Relaxed structures from a DFT study of monolayer HfS2 on a polar monolayer of CuInP2Se6; √3×√3 on 1×1 cells, rotated by 30°, the polar layer strained to fit

They can include metastable forms, forms that only their symmetry keeps from distorting, and reference structures, such as a clean host or a free molecule. Many lattices were held, and may come from another functional.

A free-standing sheet (1 Cu, 1 In, 2 P and 6 Se atoms), relaxed in r2SCAN+rVV10:
10
Lattice="5.4406 -3.1411 0 5.4406 3.1411 0 0 0 18" pbc="T T F"
Se 5.28 -1.056 7.24
Se 1.886 -0.903 7.24
Se 3.715 1.959 7.24
P 0 0 7.824
In 7.254 0 8.735
P 0 0 10.078
Cu 3.627 0 10.259
Se 7.152 -1.947 10.775
Se 8.991 0.885 10.775
Se 5.619 1.062 10.775

A free-standing sheet (1 Cu, 1 In, 2 P and 6 Se atoms), relaxed in rev-vdW-DF2:
10
Lattice="5.4256 -3.1325 0 5.4256 3.1325 0 0 0 18" pbc="T T F"
Se 5.215 -1.024 7.218
Se 1.931 -0.872 7.218
Se 3.705 1.896 7.218
P 0 0 7.803
In 7.234 0 8.702
P 0 0 10.08
Cu 3.617 0 10.294
Se 7.135 -1.904 10.795
Se 8.932 0.866 10.795
Se 5.635 1.038 10.795

A free-standing sheet (1 Cu, 3 Hf, 1 In, 2 P, 6 S and 6 Se atoms), loosely relaxed in rev-vdW-DF2:
19
Lattice="5.4256 -3.1325 0 5.4256 3.1325 0 0 0 24" pbc="T T F"
Se 5.517 -1.241 6.961
Se 9.168 -0.867 6.961
Se 7.018 2.108 6.961
P 7.234 0 7.545
In 3.617 0 8.435
P 7.234 0 9.825
Cu 0 0 10.095
Se 3.511 -1.893 10.543
Se 5.309 0.854 10.543
Se 2.031 1.038 10.543
S 3.618 -2.087 14.121
S 1.809 1.042 14.121
S 5.424 1.044 14.121
Hf 0 0 15.575
Hf 3.617 0 15.582
Hf 7.234 0 15.571
S 5.428 -1.044 17.029
S 9.042 -1.042 17.029
S 7.233 2.087 17.029

A free-standing sheet (1 Cu, 3 Hf, 1 In, 2 P, 6 S and 6 Se atoms), loosely relaxed in rev-vdW-DF2:
19
Lattice="5.4256 -3.1325 0 5.4256 3.1325 0 0 0 24" pbc="T T F"
Se 5.515 -1.238 7.178
Se 9.166 -0.87 7.178
Se 7.022 2.108 7.178
P 7.234 0 7.763
In 3.617 0 8.658
P 7.234 0 10.043
Cu 0 0 10.26
Se 3.52 -1.9 10.756
Se 5.311 0.866 10.756
Se 2.02 1.034 10.756
S 1.805 -1.043 13.913
S 5.426 -1.048 13.913
S 3.62 2.091 13.913
Hf 3.618 -2.088 15.372
Hf 1.808 1.043 15.372
Hf 5.425 1.045 15.372
S 0 0 16.827
S 3.617 0 16.823
S 7.234 0 16.822

A free-standing sheet (1 Cu, 3 Hf, 1 In, 2 P, 6 S and 6 Se atoms), loosely relaxed in rev-vdW-DF2:
19
Lattice="5.4256 -3.1325 0 5.4256 3.1325 0 0 0 24" pbc="T T F"
Se 5.518 -1.241 7.183
Se 9.167 -0.866 7.183
Se 7.018 2.107 7.183
P 7.234 0 7.769
In 3.617 0 8.65
P 7.234 0 10.047
Cu 0 0 10.407
Se 3.504 -1.884 10.769
Se 5.305 0.844 10.769
Se 2.042 1.04 10.769
S 0 0 13.887
S 3.617 0 13.897
S 7.234 0 13.891
Hf 5.427 -1.044 15.349
Hf 9.042 -1.043 15.349
Hf 7.234 2.087 15.349
S 3.618 -2.089 16.802
S 1.808 1.044 16.802
S 5.426 1.045 16.802

A free-standing sheet (1 Cu, 3 Hf, 1 In, 2 P, 6 S and 6 Se atoms), loosely relaxed in rev-vdW-DF2:
19
Lattice="5.4256 -3.1325 0 5.4256 3.1325 0 0 0 24" pbc="T T F"
Se 5.517 -1.239 7.153
Se 9.166 -0.868 7.153
Se 7.02 2.107 7.153
P 7.234 0 7.738
In 3.617 0 8.625
P 7.234 0 10.017
Cu 0 0 10.357
Se 3.507 -1.888 10.739
Se 5.307 0.848 10.739
Se 2.037 1.04 10.739
S 0 0 13.921
S 3.617 0 13.933
S 7.234 0 13.927
Hf 3.617 -2.088 15.384
Hf 1.808 1.044 15.384
Hf 5.426 1.044 15.384
S 5.426 -1.045 16.836
S 9.043 -1.043 16.836
S 7.233 2.088 16.836

A free-standing sheet (1 Cu, 3 Hf, 1 In, 2 P, 6 S and 6 Se atoms), loosely relaxed in rev-vdW-DF2:
19
Lattice="5.4256 -3.1325 0 5.4256 3.1325 0 0 0 24" pbc="T T F"
Se 5.516 -1.241 6.963
Se 9.168 -0.867 6.963
Se 7.018 2.108 6.963
P 7.234 0 7.546
In 3.617 0 8.437
P 7.234 0 9.825
Cu 0 0 10.103
Se 3.51 -1.892 10.545
Se 5.309 0.854 10.545
Se 2.032 1.039 10.545
S 3.618 -2.088 14.118
S 1.808 1.043 14.118
S 5.425 1.045 14.118
Hf 1.808 -1.044 15.573
Hf 5.425 -1.045 15.573
Hf 3.618 2.088 15.573
S 0 0 17.027
S 3.617 0 17.027
S 7.234 0 17.025

A free-standing sheet (1 Cu, 3 Hf, 1 In, 2 P, 6 S and 6 Se atoms), relaxed in r2SCAN+rVV10:
19
Lattice="5.4406 -3.1411 0 5.4406 3.1411 0 0 0 24" pbc="T T F"
Se 5.532 -1.184 7.206
Se 9.141 -0.9 7.206
Se 7.09 2.084 7.206
P 7.254 0 7.792
In 3.627 0 8.69
P 7.254 0 10.049
Cu 0 0 10.279
Se 3.524 -1.939 10.743
Se 5.358 0.88 10.743
Se 2 1.059 10.743
S 5.442 -1.05 13.915
S 9.07 -1.044 13.915
S 7.251 2.095 13.915
Hf 3.627 0 15.35
Hf 0 0 15.356
Hf 7.254 0 15.357
S 3.626 -2.092 16.792
S 1.816 1.047 16.792
S 5.44 1.045 16.792

A free-standing sheet (1 Cu, 3 Hf, 1 In, 2 P, 6 S and 6 Se atoms), loosely relaxed in rev-vdW-DF2:
19
Lattice="5.4256 -3.1325 0 5.4256 3.1325 0 0 0 24" pbc="T T F"
Se 3.826 -2.095 6.936
Se 1.698 0.867 6.936
Se 5.327 1.228 6.936
Cu 7.234 0 7.441
P 3.617 0 7.652
In 0 0 9.029
P 3.617 0 9.93
Se 8.833 -1.024 10.517
Se 5.548 -0.872 10.517
Se 7.322 1.896 10.517
S 1.808 -1.044 14.154
S 5.426 -1.044 14.154
S 3.617 2.088 14.154
Hf 3.617 -2.089 15.609
Hf 1.808 1.044 15.609
Hf 5.426 1.044 15.609
S 0 0 17.062
S 3.617 0 17.061
S 7.234 0 17.063

A free-standing sheet (1 Cu, 3 Hf, 1 In, 2 P, 6 S and 6 Se atoms), loosely relaxed in rev-vdW-DF2:
19
Lattice="5.4256 -3.1325 0 5.4256 3.1325 0 0 0 24" pbc="T T F"
Se 3.826 -2.095 7.157
Se 1.698 0.867 7.157
Se 5.327 1.228 7.157
Cu 7.234 0 7.665
P 3.617 0 7.871
In 0 0 9.251
P 3.617 0 10.15
Se 8.831 -1.022 10.738
Se 5.55 -0.872 10.738
Se 7.321 1.894 10.738
S 0 0 13.931
S 3.617 0 13.939
S 7.234 0 13.938
Hf 1.807 -1.041 15.393
Hf 5.424 -1.047 15.393
Hf 3.62 2.089 15.393
S 7.235 -2.087 16.846
S 5.426 1.043 16.846
S 9.042 1.044 16.846

A free-standing sheet (1 Cu, 3 Hf, 1 In, 2 P, 6 S and 6 Se atoms), loosely relaxed in rev-vdW-DF2:
19
Lattice="5.4256 -3.1325 0 5.4256 3.1325 0 0 0 24" pbc="T T F"
Se 3.826 -2.095 6.938
Se 1.698 0.867 6.938
Se 5.327 1.228 6.938
Cu 7.234 0 7.442
P 3.617 0 7.653
In 0 0 9.031
P 3.617 0 9.931
Se 8.832 -1.024 10.518
Se 5.549 -0.872 10.518
Se 7.322 1.896 10.518
S 1.808 -1.044 14.152
S 5.426 -1.044 14.152
S 3.617 2.089 14.152
Hf 0 0 15.607
Hf 3.617 0 15.607
Hf 7.234 0 15.608
S 3.617 -2.088 17.061
S 1.809 1.044 17.061
S 5.425 1.044 17.061

A free-standing sheet (1 Cu, 3 Hf, 1 In, 2 P, 6 S and 6 Se atoms), loosely relaxed in rev-vdW-DF2:
19
Lattice="5.4256 -3.1325 0 5.4256 3.1325 0 0 0 24" pbc="T T F"
Se 3.826 -2.095 7.197
Se 1.698 0.866 7.197
Se 5.327 1.229 7.197
Cu 7.234 0 7.7
P 3.617 0 7.911
In 0 0 9.29
P 3.617 0 10.188
Se 8.831 -1.023 10.775
Se 5.549 -0.872 10.775
Se 7.322 1.895 10.775
S 0 0 13.888
S 3.617 0 13.896
S 7.234 0 13.896
Hf 3.62 -2.088 15.35
Hf 1.807 1.041 15.35
Hf 5.424 1.047 15.35
S 5.427 -1.042 16.804
S 9.04 -1.044 16.804
S 7.235 2.086 16.804

A free-standing sheet (1 Cu, 3 Hf, 1 In, 2 P, 6 S and 6 Se atoms), loosely relaxed in rev-vdW-DF2:
19
Lattice="5.4256 -3.1325 0 5.4256 3.1325 0 0 0 24" pbc="T T F"
Se 3.825 -2.094 7.17
Se 1.7 0.868 7.17
Se 5.327 1.227 7.17
Cu 7.234 0 7.681
P 3.617 0 7.886
In 0 0 9.261
P 3.617 0 10.167
Se 8.834 -1.02 10.751
Se 5.551 -0.876 10.751
Se 7.318 1.896 10.751
S 3.618 -2.089 13.922
S 1.807 1.044 13.922
S 5.426 1.046 13.922
Hf 5.426 -1.044 15.379
Hf 9.042 -1.044 15.379
Hf 7.234 2.088 15.379
S 0 0 16.832
S 3.617 0 16.83
S 7.234 0 16.832

A free-standing sheet (1 Cu, 3 Hf, 1 In, 2 P, 6 S and 6 Se atoms), relaxed in r2SCAN+rVV10:
19
Lattice="5.4406 -3.1411 0 5.4406 3.1411 0 0 0 24" pbc="T T F"
Se 3.805 -2.079 7.213
Se 1.737 0.886 7.213
Se 5.339 1.194 7.213
Cu 7.254 0 7.733
P 3.627 0 7.91
In 0 0 9.252
P 3.627 0 10.168
Se 8.903 -1.052 10.747
Se 5.518 -0.902 10.747
Se 7.341 1.954 10.747
S 3.628 -2.094 13.913
S 1.813 1.046 13.913
S 5.44 1.048 13.913
Hf 7.254 0 15.35
Hf 0 0 15.353
Hf 3.627 0 15.355
S 1.814 -1.047 16.79
S 5.441 -1.047 16.79
S 3.627 2.094 16.79

A free-standing sheet (1 Cu, 3 Hf, 1 In, 2 P, 6 S and 6 Se atoms), relaxed in rev-vdW-DF2:
19
Lattice="5.4256 -3.1325 0 5.4256 3.1325 0 0 0 24" pbc="T T F"
Se 5.515 -1.237 7.211
Se 9.165 -0.87 7.211
Se 7.023 2.107 7.211
P 7.234 0 7.8
In 3.617 0 8.69
P 7.234 0 10.081
Cu 0 0 10.276
Se 3.524 -1.901 10.789
Se 5.31 0.87 10.789
Se 2.017 1.031 10.789
S 5.427 -1.047 13.878
S 9.044 -1.041 13.878
S 7.231 2.088 13.878
Hf 0 0 15.337
Hf 3.617 0 15.332
Hf 7.234 0 15.339
S 3.616 -2.086 16.789
S 1.811 1.044 16.789
S 5.424 1.043 16.789

A free-standing sheet (1 Cu, 3 Hf, 1 In, 2 P, 6 S and 6 Se atoms), relaxed in rev-vdW-DF2:
19
Lattice="5.4256 -3.1325 0 5.4256 3.1325 0 0 0 24" pbc="T T F"
Se 3.821 -2.095 7.219
Se 1.7 0.871 7.219
Se 5.329 1.225 7.219
Cu 7.234 0 7.755
P 3.617 0 7.933
In 0 0 9.307
P 3.617 0 10.213
Se 8.83 -1.02 10.795
Se 5.553 -0.872 10.795
Se 7.319 1.892 10.795
S 3.619 -2.087 13.867
S 1.809 1.042 13.867
S 5.423 1.045 13.867
Hf 0 0 15.322
Hf 3.617 0 15.333
Hf 7.234 0 15.317
S 5.428 -1.044 16.777
S 9.042 -1.042 16.777
S 7.233 2.087 16.777

A free-standing sheet (1 Cu, 1 In, 2 P and 6 Se atoms), relaxed in optB86b-vdW:
10
Lattice="5.4187 -3.1285 0 5.4187 3.1285 0 0 0 18" pbc="T T F"
Se 5.21 -1.019 7.23
Se 1.931 -0.874 7.23
Se 3.696 1.893 7.23
P 0 0 7.812
In 7.225 0 8.724
P 0 0 10.085
Cu 3.612 0 10.195
Se 7.137 -1.912 10.796
Se 8.925 0.879 10.796
Se 5.613 1.032 10.796

A free-standing sheet (1 Cu, 3 Hf, 1 In, 2 P, 6 S and 6 Se atoms), relaxed in optB86b-vdW:
19
Lattice="5.4187 -3.1285 0 5.4187 3.1285 0 0 0 24" pbc="T T F"
Se 5.505 -1.236 7.216
Se 9.156 -0.872 7.216
Se 7.015 2.108 7.216
P 7.225 0 7.802
In 3.612 0 8.704
P 7.225 0 10.08
Cu 0 0 10.18
Se 3.529 -1.909 10.784
Se 5.307 0.882 10.784
Se 2.001 1.026 10.784
S 5.42 -1.046 13.868
S 9.033 -1.04 13.868
S 7.222 2.086 13.868
Hf 0 0 15.329
Hf 3.612 0 15.324
Hf 7.225 0 15.332
S 3.612 -2.084 16.783
S 1.808 1.042 16.783
S 5.417 1.041 16.783

A free-standing sheet (1 Cu, 3 Hf, 1 In, 2 P, 6 S and 6 Se atoms), relaxed in optB86b-vdW:
19
Lattice="5.4187 -3.1285 0 5.4187 3.1285 0 0 0 24" pbc="T T F"
Se 3.795 -2.098 7.219
Se 1.705 0.891 7.219
Se 5.338 1.207 7.219
P 3.612 0 7.926
Cu 7.225 0 7.891
In 0 0 9.279
P 3.612 0 10.204
Se 8.822 -1.013 10.782
Se 5.549 -0.876 10.782
Se 7.304 1.89 10.782
S 3.615 -2.085 13.861
S 1.806 1.04 13.861
S 5.417 1.044 13.861
Hf 0 0 15.32
Hf 3.612 0 15.328
Hf 7.225 0 15.314
S 5.42 -1.043 16.776
S 9.03 -1.041 16.776
S 7.224 2.084 16.776
